Calculated properties

crystal  case  theory  shortest nonbonded H···S distance between adsorbate H and surface S [Å]
EtCOOH adsorbed on a free monolayer of MoS2  non-dissociative adsorption, θ = 0.72 nm⁻²  r2SCAN+rVV10  2.96